Simulation summary

HSE12s predicts that ordered Mg0.4Cd0.6S0.8Se0.2(11-20) surface (R3m, No. 160) (8.2 Å thin film) has a valence band maximum below the vacuum level of 6.67 eV.